{"formula": "Cs2Cu2ZrTe4", "sg": "C2", "xc": "PET-OMAD-S (machine-learned potential)", "heat of formation [eV per atom]": -0.63}
{"formula": "ilmenite-type magnesium metagermanate", "experimental value": "MgGeO3 (phase not stated): formation enthalpy = -1208.3 kJ/mol (298 K)", "xc": "MACE-MPA-0+D3(BJ) (machine-learned potential)", "heat of formation [eV per atom]": -2.39}
{"formula": "ordered Sn₀.₃₇₅Ge₀.₆₂₅Se", "sg": "#8", "case": "Cm-type order, 75% pairs of dissimilar atoms", "xc": "rev-vdW-DF2", "heat of formation [eV per atom]": -0.33}
{"formula": "Ta3MoC4", "sg": "Pm-3m", "xc": "GGA-PBEsol", "heat of formation [eV per atom]": -0.49}
{"formula": "YSc₂InN₄", "sg": "#8", "xc": "r²SCAN", "heat of formation [eV per atom]": -1.56}
{"formula": "C3HClTe3", "sg": "P21/c", "xc": "r²SCAN+D3(BJ)", "heat of formation [eV per atom]": 0.48}
{"formula": "Nb₂Sn₃S₃Se₇", "sg": "#156", "xc": "HSE", "remark": "doubtful: it includes the strain energy of another functional's geometry", "heat of formation [eV per atom]": -0.57}
{"formula": "LuAu₂Sn", "sg": "#225", "xc": "HSE", "remark": "doubtful: it includes the strain energy of another functional's geometry", "heat of formation [eV per atom]": -0.64}